DFT results

Crystal; Case; Theory; Remark; Result
amorphous multicomponent oxide with In, Ga and Zn cations in a mole ratio of 2:2:1; In atom (bonded to 6 O at 2.13 to 2.59 Å), quenched sample no. 8, free of defects; LAK on r2SCAN geometries; "such values missed their lab check, which had only other elements; a learned potential made the glass"; quadrupole coupling C_Q of ¹¹⁵In 167 MHz
amorphous In-Ga-Zn oxide (In:Ga:Zn = 4:2:3); In atom (bonded to 6 O at 2.08 to 2.26 Å), defect-free, quenched sample 4; HSE06 on r2SCAN geometries; "such values missed their lab check, which had only other elements; a learned potential made the glass"; quadrupole coupling C_Q of ¹¹⁵In -164 MHz
a-InGaZnO4 at a low density of 5.53 g/cm³; "In atom (with a share of the trapped electrons; neighbours O at 2.08, 2.09 and 2.18 Å; nearest metal Ga at 2.60 Å; 2.91 Å from the defect) at interstitial H (charge -1; as a hydroxyl; nearest metals Zn at 2.3 Å, In at 2.6 Å, Zn at 2.9 Å, In at 2.9 Å and Ga at 2.9 Å)"; HSE06 on r2SCAN geometries; "such values missed their lab check, which had only other elements; a learned potential made the glass; metals trap two of the electrons, and in HSE06 such forms are almost never as stable as charge +1"; "quadrupole coupling C_Q of ¹¹⁵In -447 MHz; field-gradient asymmetry η 0.35"
In2O3 in the amorphous phase; In atom (bonded to 5 O at 2.03 to 2.45 Å), quenched sample no. 2, free of defects; r2SCAN with semicore states; "such values missed their lab check, which had only other elements; a learned potential made the glass"; quadrupole coupling C_Q of ¹¹⁵In -205 MHz
indium gallium oxide (amorphous, 1 In per 1 Ga); "In atom (bonded to 6 O; 3.68 Å from the defect) at an O vacancy (charge 0; the missing O was bonded to 2 In and 1 Ga; nearest metals Ga at 1.7 Å, In at 1.9 Å, In at 2.0 Å, Ga at 3.7 Å and In at 3.7 Å)"; HSE06 on r2SCAN geometries; "such values missed their lab check, which had only other elements; a learned potential made the glass; the structure isn't a minimum in HSE06; the sign means little, as η is near 1"; quadrupole coupling C_Q of ¹¹⁵In 161 MHz
amorphous multicomponent oxide with In, Ga and Zn cations in a mole ratio of 10:1:1; "In atom (bonded to 5 O; to 6 O without the defect; 2.21 Å from the defect) at an O vacancy (charge +2; the missing O was bonded to 2 In and 1 Ga; nearest metals In at 2.0 Å, In at 2.2 Å, Ga at 2.3 Å, In at 3.6 Å and Zn at 3.8 Å)"; LAK on r2SCAN geometries; "such values missed their lab check, which had only other elements; a learned potential made the glass; includes a lasting rearrangement of the glass"; quadrupole coupling C_Q of ¹¹⁵In 232 MHz
amorphous multicomponent oxide with In, Ga and Zn cations in a mole ratio of 3:1:2; "In atom (bonded to 5 O; to 6 O without the defect; 3.59 Å from the defect) at an O vacancy (charge +2; the missing O was bonded to 3 In and 1 Zn; nearest metals Zn at 1.9 Å, In at 2.3 Å, In at 2.4 Å, In at 2.6 Å and In at 3.4 Å)"; HSE06 on r2SCAN geometries; "such values missed their lab check, which had only other elements; a learned potential made the glass; includes a lasting rearrangement of the glass"; quadrupole coupling C_Q of ¹¹⁵In -204 MHz
amorphous multicomponent oxide with In, Ga and Zn cations in a mole ratio of 2:1:1; "In atom (neighbours O at 2.04, 2.09, 2.14 and 2.17 Å; nearest metal Zn at 3.25 Å; 2.22 Å from the defect) at an O vacancy (charge +2; the missing O was bonded to 2 In and 1 Ga; nearest metals In at 2.2 Å, Ga at 2.7 Å, Zn at 2.7 Å, In at 2.7 Å and Zn at 3.0 Å)"; HSE06 on r2SCAN geometries; "such values missed their lab check, which had only other elements; a learned potential made the glass"; "quadrupole coupling C_Q of ¹¹⁵In 252 MHz; field-gradient asymmetry η 0.75"
amorphous multicomponent oxide with In, Ga and Zn cations in a mole ratio of 1:2:1; In atom (bonded to 5 O at 2.07 to 2.19 Å), quenched sample no. 2, free of defects; HSE06 on r2SCAN geometries; "such values missed their lab check, which had only other elements; a learned potential made the glass"; quadrupole coupling C_Q of ¹¹⁵In -231 MHz
amorphous In-Zn oxide (In:Zn = 5:1); In atom (bonded to 6 O at 2.12 to 2.28 Å), defect-free, quenched sample 2; HSE06 on r2SCAN geometries; "such values missed their lab check, which had only other elements; a learned potential made the glass"; quadrupole coupling C_Q of ¹¹⁵In 204 MHz
amorphous multicomponent oxide with In, Ga and Zn cations in a mole ratio of 2:1:2; "In atom (bonded to 6 O; 2.97 Å from the defect) at interstitial H (charge -1; as H on metal; nearest metals In at 1.8 Å, In at 2.0 Å, In at 3.0 Å, Ga at 3.0 Å and Zn at 3.2 Å)"; LAK on r2SCAN geometries; "such values missed their lab check, which had only other elements; a learned potential made the glass; usually not the lowest form at this charge"; quadrupole coupling C_Q of ¹¹⁵In 202 MHz
amorphous In-Ga oxide (In:Ga = 3:1); "In atom (bonded to 4 O; to 5 O without the defect; 2.26 Å from the defect) at an O vacancy (charge 0; the missing O was bonded to 3 In; nearest metals In at 1.8 Å, In at 2.2 Å, In at 2.3 Å, In at 2.8 Å and Ga at 3.8 Å)"; HSE06 on r2SCAN geometries; "such values missed their lab check, which had only other elements; a learned potential made the glass"; quadrupole coupling C_Q of ¹¹⁵In 252 MHz
amorphous multicomponent oxide with In, Ga and Zn cations in a mole ratio of 4:1:1; "In atom (bonded to 6 O; 3.77 Å from the defect) at an O vacancy holding one H (charge -1; as H on metal; the missing O was bonded to 2 In, 1 Ga and 1 Zn; nearest metals Zn at 1.8 Å, In at 1.8 Å, Zn at 2.5 Å, In at 2.7 Å and In at 3.5 Å)"; HSE06 on r2SCAN geometries; "such values missed their lab check, which had only other elements; a learned potential made the glass; it may ionize in a larger cell; metals trap two of the electrons, and in HSE06 such forms are almost never as stable as charge +1"; quadrupole coupling C_Q of ¹¹⁵In -175 MHz
amorphous multicomponent oxide with In, Ga and Zn cations in a mole ratio of 5:1:3; "In atom (bonded to 5 O; 3.33 Å from the defect) at an O vacancy (charge +2; the missing O was bonded to 2 In and 2 Zn; nearest metals In at 2.4 Å, Zn at 2.5 Å, Zn at 2.5 Å, In at 2.7 Å and Zn at 3.0 Å)"; r2SCAN; "such values missed their lab check, which had only other elements; a learned potential made the glass"; "quadrupole coupling C_Q of ¹¹⁵In 245 MHz; field-gradient asymmetry η 0.71"